First-principles data

InGaZnO$_{4}$ in a low-density amorphous state at 4.75 g/cm³, O atom (bonded to 1 In, 1 Ga and 2 Zn; 3.36 Å from the defect) at an O vacancy holding two H (charge +2; as one H on metal and a hydroxyl; the missing O was bonded to 1 Ga and 2 Zn; nearest metals Ga at 1.8 Å, Zn at 2.5 Å, Zn at 2.8 Å, In at 3.1 Å and Ga at 3.7 Å) by DFT-r2SCAN (remark: not checked against measurements; a learned potential made the glass; without the cell's charged background, about 0.2 eV higher per unit of positive charge; with the core hole its sign may differ) => initial-state O 1s binding-energy shift (relative to its element's mean in the defect-free film) 0.27 eV, initial-state O 1s binding-energy shift (relative to the same atom without the defect) 0.07 eV